Calculated properties

Compound; Space group; Functional; Remark; Result
Bi14CrO24; P1, no. 1; r²SCAN; -; heat of formation -1.37 eV per atom
Y2IrPt3Si4; P-4m2, no. 115; r²SCAN; metallic, and in good metals electrons carry most of the heat; "Pugh's ductility index (B/G) 2.48; longitudinal sound velocity 5.11 km s⁻¹; speed of sound (transverse waves) 2.61 km s⁻¹; v_m 2.93 km s⁻¹; Debye temperature θ_D 340 K; minimum lattice contribution to the thermal conductivity 0.87 W m-1 K-1"
Sc2PdPt9; P4/mmm, no. 123; r²SCAN; -; worst-axis resistivity scaling figure of merit ρ_0 × λ 14.7 ×10⁻¹⁶ Ω m²
Pd8Ge2As; C2/m, no. 12; r²SCAN; -; "shortest Pd–Ge distance 2.40 angstrom; shortest Pd–As distance 2.52 angstrom"
Pd3Cu3Al2; Pmmm, no. 47; r²SCAN; -; "Pd 4d orbital occupancy per atom 9.4; occupied Pd 4d band center relative to the Fermi level -3.82 eV; Cu 3d orbital occupancy per atom 9.7; occupied Cu 3d band center relative to the Fermi level -3.18 eV; Al 3p orbital occupancy per atom 2.2; occupied Al 3p band center relative to the Fermi level -4.43 eV"
BaSb2F12; P-1; r²SCAN+rVV10; -; "pressure coefficient of the band gap dE_g/dP -5.8 meV/GPa; calculated hydrostatic deformation potential of the gap (dE_g/dlnV) 0.16 eV; calculated derivative of the smallest direct gap with respect to ln V 0.16 eV; inverse volume compressibility 27.5 GPa"
Mn5Co6Al; Cmmm, no. 65; r²SCAN; -; "worst-axis resistivity scaling figure of merit ρ_0 × λ 18.6 ×10⁻¹⁶ Ω m²; transport spin polarisation 99 %"
Ca2Pt2Al3; C2/m, no. 12; r²SCAN; -; "C11 103 GPa; C12 44.6 GPa; C13 37.7 GPa; C22 174 GPa; C23 75.1 GPa; C33 181 GPa"
RhBi; Pnma; r²SCAN; -; N(E_F) 0.45 per eV per atom
NbNiAu; P-6m2, no. 187; r²SCAN; -; "real dielectric function ε_1(633 nm) 14; ε_2 at 633 nm 34"
Hf4O; Cmce, no. 64; r²SCAN; -; "imaginary part of the interband dielectric function at 3 eV 14; imaginary part of the interband dielectric function at 5 eV 7.0"
Li4Y3AsS8; R-3m, no. 166; r²SCAN; -; "Y 4d orbital occupancy per atom 1.8; As 4s orbital occupancy per atom 2.0; band center ε_4s − E_VBM of occupied As states -9.53 eV; As 4p orbital occupancy per atom 2.4; S 3p orbital occupancy per atom 4.9; band center ε_3p − E_VBM of occupied S states -2.01 eV"
La2Pt3AgSn4; P-4m2, no. 115; r²SCAN; -; worst-axis resistivity scaling figure of merit ρ_0 × λ 22.1 ×10⁻¹⁶ Ω m²
Co3Rh4; I4/mmm; r²SCAN; -; "real dielectric function ε_1(633 nm) -16; ε_2 at 633 nm 28"
Li2Ba3UO6; C2/m, no. 12; r²SCAN+U; -; "mean Bader atomic volume of lithium 3.6 Å3; mean Bader atomic volume of barium 32.9 Å3; mean Bader atomic volume of uranium 14.6 Å3; mean Bader atomic volume of oxygen 17.2 Å3"
Ti4FeIr5; P4/mmm, no. 123; r²SCAN; -; magnetic moment per atom 0.36 μ_B/atom